Computed values

Formula & Symmetry & Theory & Result \\
\hline
HfZrN2 & R-3m & r2SCAN meta-GGA & interband ε2 (0.5 eV) 66; interband ε2 (0.75 eV) 37; interband ε2 (1 eV) 12; interband ε2 (1.25 eV) 5.9; interband ε2 (1.5 eV) 3.3; interband ε2 (2 eV) 1.4 \\
orthorhombic SnCu3F8 & #21 & r2SCAN meta-GGA & net moment 0.1 μB per atom \\
tetragonal ZnGa2S4 (zinc thiogallate) & #111 & r2SCAN meta-GGA & field gradient Vzz (Zn) -1.43 ×10²¹ V/m²; field gradient's asymmetry (Zn) 0.00; quadrupole coupling size (Zn) 4.22 MHz; highest NQR line (Zn) 1.27 MHz; field gradient Vzz (Ga) 0.48 ×10²¹ V/m²; field gradient's asymmetry (Ga) 0.27 \\
tetragonal Zr3Sb5 & #118 & r2SCAN meta-GGA & mean Bader basin volume (Zr) 16.0 Å³; mean Bader basin volume (Sb) 29.0 Å³ \\
orthorhombic FeY2C & #71 & r²SCAN+rVV10 & log moment slope with log volume 0.36; hydrostatic bulk modulus 65.4 GPa \\
Th2RuSe & R-3m & r²SCAN+rVV10 & states at the Fermi level per eV per atom of its element (Th 6d) 0.33; states at the Fermi level per eV per atom of its element (Th 5f) 0.084; states at the Fermi level per eV per atom of its element (Ru 4d) 0.059; states at the Fermi level per eV per atom of its element (Se 4p) 0.026 \\
triclinic Ti5Na8O14 & #2 & r2SCAN meta-GGA & electrons per atom (filled shells, Ti 3d) 2.0; band centre from the valence band top (filled shells, Ti 3d) -2.44 eV; electrons per atom (filled shells, O 2p) 5.0; band centre from the valence band top (filled shells, O 2p) -1.66 eV \\
monoclinic Ta2Hf4C3As3 & #15 & r2SCAN meta-GGA & field gradient Vzz (Ta) 5.24 ×10²¹ V/m²; field gradient's asymmetry (Ta) 0.44; quadrupole coupling size (Ta) 402 MHz; highest NQR line (Ta) 84.4 MHz \\
orthorhombic PdSc & #63 & r2SCAN meta-GGA & electrons per atom (filled shells, Sc 3d) 1.7; band centre from the Fermi level (filled shells, Sc 3d) -2.16 eV; electrons per atom (filled shells, Pd 4d) 9.3; band centre from the Fermi level (filled shells, Pd 4d) -3.61 eV \\
orthorhombic In2BaSe4 & #66 & r²SCAN+rVV10 & bulk over shear modulus 1.81; longitudinal sound speed 3.18 km/s; transverse sound speed 1.80 km/s; mean sound speed 2.00 km/s; Debye temperature 189 K; minimum lattice thermal conductivity 0.38 W/(m K) \\
trigonal MnCu2Ac3O9 & #164 & r²SCAN+U & nearest neighbours (Mn–O) 1.91 Å; nearest neighbours (Cu–O) 1.96 Å; nearest neighbours (Ac–O) 2.76 Å \\
KCeSiS4 & P21 & r²SCAN+rVV10 shifted to the HSE06 gap & refractive index at 589 nm (nearly perpendicular to the ab plane) 2.00; refractive index at 589 nm (along b) 2.04; refractive index at 589 nm (at 4° from a) 2.08 \\
tetragonal Al3CuLa4 & #123 & r2SCAN meta-GGA & electrons per atom (filled shells, Al 3p) 1.9; band centre from the Fermi level (filled shells, Al 3p) -1.40 eV \\
tetragonal BiCu4SrP2 & #123 & r2SCAN meta-GGA & elastic constant (C11) 144 GPa; elastic constant (C12) 18.7 GPa; elastic constant (C13) 54.3 GPa; elastic constant (C33) 90.4 GPa; elastic constant (C44) 38.1 GPa; elastic constant (C66) 22.4 GPa \\
triclinic C17H10AgF5N4O2 & #2 & r²SCAN+rVV10 shifted to the HSE06 gap & refractive index at long wavelengths 1.81; electronic permittivity 3.27; refractive index at 589 nm 1.89; birefringence at long wavelengths 0.422; birefringence at 589 nm 0.507; Abbe number 12 \\
orthorhombic FeOF (iron oxyfluoride) & #26 & r²SCAN+U & electrons per atom (filled shells, Fe 3d) 5.6; band centre from the valence band top (filled shells, Fe 3d) -5.46 eV; electrons per atom (filled shells, O 2p) 5.1; band centre from the valence band top (filled shells, O 2p) -2.36 eV; electrons per atom (filled shells, F 2p) 5.7; band centre from the valence band top (filled shells, F 2p) -4.15 eV \\